Simulation summary

Task: estimate the ωB97M-V/SMD//B3LYP-D4 with no outer waters result for [WO(O2)2(OH)2]²⁻(aq) (distorted pentagonal bipyramidal, singlet, ligand bound by 4 O; ligand, in any protonation state: peroxide).
Answer: lowest Wiberg bond order from W to the ligand's O 0.60, highest Wiberg bond order from W to the ligand's O 0.66, Wiberg bond order between W and the oxo ligand 1.64, smallest Wiberg bond order among the W–OH bonds 0.46 and highest Wiberg bond index (WBI) between W and a hydroxide ligand 0.61

Task: estimate the ωB97M-V/SMD//B3LYP-D4 with no outer waters result for aqueous-phase [WO2(O2)(OH)]− (roughly trigonal bipyramidal, singlet, ligand bound by 2 O; ligand, in any protonation state: peroxide).
Answer: lowest Wiberg bond order from W to the ligand's O 0.57, highest Wiberg bond order from W to the ligand's O 0.72, Wiberg bond order between W and the oxo ligand 1.55 and W–OH Wiberg bond index 0.78